Simulation summary

Compound & Case & Functional & Remark & Bader charge on the attacked Sr atom [e] & q_Bader(leaving O) [e] & net Bader charge on the reacting molecule's attacking H [e] & q_Bader(transferred H) [e] \\
\hline
non-crystalline SrTiO3 & reaction Sr-O + H2 → Sr-H + H-O of one molecule with one Sr-O bond, at one 2.47 Å bond picked for a low product, with the attacked Sr bonded to 8 O, and the leaving O to 1 Ti and 2 Sr at angles of 102° and 117° to the bond, at the transition state & r²SCAN+rVV10 & a learned potential made the glass; other bonds change too; reducing the cations instead may be far more favourable; the attacked bond doesn't fully break; a higher saddle may lie on the way & 1.62 & -1.24 & -0.46 & 0.36 \\